Computed values

Hg$_{4}$SeS$_{3}$ in Pm; DFT-LDA; mean electron effective mass: 0.42 electron masses
HgFr$_{2}$F$_{2}$Cl$_{2}$ in I4/mmm; HSE06 hybrid DFT; mean electron effective mass: 0.49 electron masses
AlCoCl$_{6}$ in C2; DFT-LDA (remark: doubtful); mean electron effective mass: 4.70 electron masses
Ag$_{6}$RbCsS$_{4}$ in C2/m; DFT (PBEsol); mean electron effective mass: 0.44 electron masses
GaAl$_{3}$Ag$_{4}$Se$_{8}$ in P1; DFT-LDA; mean electron effective mass: 0.11 electron masses
Pb$_{4}$Mg$_{4}$TeS$_{3}$Se$_{4}$ in P1; DFT (PBEsol) (remark: doubtful); mean electron effective mass: 0.34 electron masses
ZrF$_{4}$ in Ccce; rVV10 (remark: doubtful); mean electron effective mass: 3.58 electron masses
FeBi2SnO6 in P21/c; r2SCAN meta-GGA; mean electron effective mass: 1.17 electron masses